We ran PBE on potassium lithium tantalum oxide (KLiTa₂O₆) [#146] (+1.2% biaxial strain parallel to (0001)) and found that its volume per atom is 13.1 Å³/atom.